{"compound": "Pd2CoSn4", "space_group": "C2/m", "method": "MACE-MPA-0 (machine-learned potential)", "remark": "without LO-TO splitting", "highest Γ-point phonon frequency [cm-1]": 200}